Task: estimate the transition-state theory on rev-vdW-DF2//r2SCAN+rVV10 result for the reaction SiMe2(nBu)(NMe2) → SiC8H21N(H)* (in which the surface's O-H bond parts, with what it took from the surface in brackets; SiMe2(nBu)(NMe2) = butyl(dimethylamino)dimethylsilane) on amorphous SiO$_{2}$ surface bearing 4.1 OH groups per nm² (surface cell area 1.45 nm², p = 10 Pa) (remark: this method missed its lab check on sticking probabilities; one patch of a glass that a learned potential made; the product can fall back, so it assumes a further step that takes 1 s; the saddle may be that of another motion; the slab has a lower form).
Answer: lg(r$_{net}$ / s⁻¹) per site, competing pathways excluded, T = 150 °C -0.1, lg(r$_{net}$ / s⁻¹) per site, competing pathways excluded, T = 250 °C -3.2, lg(r$_{net}$ / s⁻¹) per site, competing pathways excluded, T = 350 °C -5.3 and lg(r$_{net}$ / s⁻¹) per site, competing pathways excluded, T = 450 °C -6.8